At the DD-PBE0 on HSE06 geometries level, F on C's site next to vanadium (V, which isn't a vacancy) on Si's site in 4H-SiC (P63mc) (4H polytype, charge +3, spin 1/2, on the quasi-cubic site of C and the quasi-cubic site of Si, about C1 symmetry, nucleus: C with 3 Si at 1.86 to 1.92 Å and 1 V at 1.89 Å, 1.89 Å from the atom with the most spin) shows an isotropic ¹³C hyperfine coupling a of -14.6 MHz, an axial ¹³C hyperfine coupling b (A∥ = a + 2b) of -1.30 MHz and a net spin on the atom (in its Voronoi cell) of -0.032 electrons.
At the r2SCAN on HSE06 geometries level, Co on C's site in C (Fd-3m) (charge -1, spin 1, about C3v symmetry, nucleus: C with 4 C at 1.53 to 1.55 Å, 3.86 Å from the atom with the most spin, mean of 3 alike) (remark: in a test radical the isotropic part was over 25% off the all-electron value) shows an isotropic ¹³C hyperfine coupling a of 5.73 MHz and an axial ¹³C hyperfine coupling b (A∥ = a + 2b) of 0.73 MHz.